First-principles data

VWO5 (P-1, No. 2) / r2SCAN+U / density 6.77 g/cm^3 / signed distance to the hull of all other phases (positive above) 25 meV/atom